DFT results

At the r²SCAN level, a (001) slab of ThIr2Si2 (thorium iridium silicide) [P4/nmm] (outermost layer Th, subsurface Ir and, on the other side, outermost layer Si, subsurface 2 Ir) shows an average surface energy of the two slab faces of 1.88 J/m² and a mean surface stress (fxx + fyy)/2 (tension positive) of 1.5 N/m.

According to r²SCAN, a (001) slab of Y2ScMgO (yttrium scandium magnesium oxide) [P4/mmm] (outermost layer ScMg, subsurface Y2O and, on the other side, outermost layer Y2O, subsurface ScMg) has an average surface energy of the two slab faces of 1.14 J/m² and a mean surface stress (fxx + fyy)/2 (tension positive) of 1.4 N/m.

According to r²SCAN, a (101) slab of tetragonal germanium phosphide (outermost layer Ge, subsurface P and, on the other side, outermost layer P, subsurface Ge) has an average surface energy of the two slab faces of 0.34 J/m² and a mean surface stress (fxx + fyy)/2 (tension positive) of 1.1 N/m.

According to r²SCAN, a (101) slab of BaPtGe3 (barium platinum germanide) [I4mm] (outermost layer Ba, subsurface Ge and Pt and, on the other side, outermost layer Ge, subsurface Ge and Pt) has an average surface energy of the two slab faces of 0.92 J/m² and a mean surface stress (fxx + fyy)/2 (tension positive) of 1.4 N/m.

According to r²SCAN, a (001) slab of Cr5Se8 (chromium selenide) [C2/m] (outermost layer 2 Se, subsurface 3 Cr and, on the other side, outermost layer 2 Se, subsurface 2 Cr) has an average surface energy of the two slab faces of 0.70 J/m² and a mean surface stress (fxx + fyy)/2 (tension positive) of 0.3 N/m.

At the r²SCAN level, a (001) slab of intermetallic La3AgZn2 [P4/mmm] (outermost layer La, subsurface Zn, La and Zn and, on the other side, outermost layer Ag, subsurface La) shows an average surface energy of the two slab faces of 0.99 J/m² and a mean surface stress (fxx + fyy)/2 (tension positive) of 0.8 N/m.

At the r²SCAN level, a (001) slab of RhPS [Pca21] (outermost layer P, subsurface Rh and, on the other side, outermost layer S, subsurface Rh) shows an average surface energy of the two slab faces of 1.44 J/m² and a mean surface stress (fxx + fyy)/2 (tension positive) of 0.3 N/m.

At the r²SCAN level, a (210) slab of Mg2CoRh5B2 (magnesium cobalt rhodium boride) [P4/mbm] (outermost layer Mg, subsurface Mg and CoRh3 and, on the other side, outermost layer Rh2B2, subsurface Rh) shows an average surface energy of the two slab faces of 2.11 J/m² and a mean surface stress (fxx + fyy)/2 (tension positive) of 1.3 N/m.

According to r²SCAN, a (01-18) slab of ordered Mg0.5Hg0.5S [R3m] (outermost layer MgHgS2, subsurface MgHgS2) has an average surface energy of the two slab faces of 0.43 J/m² and a mean surface stress (fxx + fyy)/2 (tension positive) of 0.1 N/m.

At the r²SCAN level, a (001) slab of Mn3GeC [I4/mcm] (outermost layer MnGe, subsurface Mn2C and, on the other side, outermost layer Mn2C, subsurface MnGe) shows an average surface energy of the two slab faces of 1.57 J/m² and a mean surface stress (fxx + fyy)/2 (tension positive) of 0.1 N/m.

At the r²SCAN level, a (001) slab of Ba3Al2SnSi (barium aluminum tin silicide) [Imm2] (outermost layer Ba, subsurface Si and, on the other side, outermost layer Ba, subsurface Sn) shows an average surface energy of the two slab faces of 0.32 J/m² and a mean surface stress (fxx + fyy)/2 (tension positive) of 0.8 N/m.

At the r²SCAN level, a (01-11) slab of Sr5Nb4O15 (strontium niobium oxide) [P-3c1] (outermost layer SrO2 (out of SrO3), subsurface SrO, O (out of SrO3) and O and, on the other side, outermost layer SrO2 (out of SrO3), subsurface O (out of SrO3) and O) shows an average surface energy of the two slab faces of 1.08 J/m², an occupied surface-state level above the bulk VBM of 0.22 eV and a mean surface stress (fxx + fyy)/2 (tension positive) of 0.4 N/m.

According to r²SCAN, a (100) slab of L12 LaPd3 (outermost layer LaPd, subsurface 2 Pd and, on the other side, outermost layer 2 Pd, subsurface LaPd) has an average surface energy of the two slab faces of 1.48 J/m² and a mean surface stress (fxx + fyy)/2 (tension positive) of 1.3 N/m.

According to r²SCAN, a (101) slab of Ba2Rh3IrGe4 (barium rhodium iridium germanide) [P-4m2] (outermost layer 2 Ge, subsurface 2 Rh and, on the other side, outermost layer 2 Ge, subsurface RhIr) has an average surface energy of the two slab faces of 1.30 J/m² and a mean surface stress (fxx + fyy)/2 (tension positive) of 0.6 N/m.

At the r2SCAN+rVV10 level, the (10-11) surface of Sr5Bi3 [P63/mcm] (ending in SrBi over Sr and, on the other side, ending in Sr over Bi) shows an average surface energy of the two slab faces of 0.71 J/m² and a mean surface stress (fxx + fyy)/2 (tension positive) of -0.2 N/m.

At the r²SCAN level, a (10-10) slab of intermetallic NdMgGa [P-62m] (outermost layer Ga, subsurface Nd and, on the other side, outermost layer Mg, subsurface NdMgGa) shows an average surface energy of the two slab faces of 1.26 J/m² and a mean surface stress (fxx + fyy)/2 (tension positive) of 0.7 N/m.

At the r²SCAN level, the (001) surface of BaAu2InSn [P4/nmm] (ending in half a plane of Ba over In and, on the other side, ending in half a plane of Ba over Au) shows an average surface energy of the two slab faces of 0.78 J/m² and a mean surface stress (fxx + fyy)/2 (tension positive) of -0.2 N/m.

At the r²SCAN level, a (001) slab of CaNiZnSi2 (calcium nickel zinc silicide) [I-4m2] (outermost layer Ca, subsurface Si and, on the other side, outermost layer Si, subsurface NiZn) shows an average surface energy of the two slab faces of 1.54 J/m² and a mean surface stress (fxx + fyy)/2 (tension positive) of 0.2 N/m.

According to r2SCAN+rVV10, a (101) slab of In2SeS2 [I41md] (outermost layer a half layer of In, subsurface Se and, on the other side, outermost layer a half layer of In, subsurface 3 S) has an average surface energy of the two slab faces of 0.59 J/m² and a mean surface stress (fxx + fyy)/2 (tension positive) of 0.2 N/m.

At the r²SCAN level, the (10-11) surface of Ba2CoRhGa6 [R-3m] (ending in Rh over Ga and, on the other side, ending in Ga over 2 Ga) shows an average surface energy of the two slab faces of 1.00 J/m² and a mean surface stress (fxx + fyy)/2 (tension positive) of 0.4 N/m.

At the r²SCAN level, the (13-3) surface of Zn3Se2S [Cc] (ending in Zn3Se2S over Zn3Se2S) shows an average surface energy of the two slab faces of 0.46 J/m² and a mean surface stress (fxx + fyy)/2 (tension positive) of 0.3 N/m.

According to r2SCAN+rVV10, a (0001) slab of La8GeAs3Se4 [R-3m] (outermost layer a half layer of Se, subsurface 4 La) has an average surface energy of the two slab faces of 1.24 J/m² and a mean surface stress (fxx + fyy)/2 (tension positive) of 0.0 N/m.

According to r²SCAN, a (011) slab of intermetallic CaLaPtCu [Amm2] (outermost layer a half layer of La, subsurface Ca and, on the other side, outermost layer a half layer of La, subsurface Cu) has an average surface energy of the two slab faces of 1.03 J/m² and a mean surface stress (fxx + fyy)/2 (tension positive) of 0.8 N/m.

At the r²SCAN level, the (001) surface of Rh3IrGe4 [Pm] (ending in Ge over Rh, Rh, Ge, Ge and Rh and, on the other side, ending in Ge over Ir) shows an average surface energy of the two slab faces of 1.68 J/m² and a mean surface stress (fxx + fyy)/2 (tension positive) of -0.8 N/m.